{"compound": "magnesite (magnesium carbonate)", "space_group": "R-3c", "method": "r2SCAN meta-GGA", "electronic permittivity": 2.66, "lowest optical vibration at Γ [cm⁻¹]": 218, "highest vibration at Γ, with the longitudinal shift [cm⁻¹]": 1606, "mean frequency of the polar vibrations [cm⁻¹]": 315}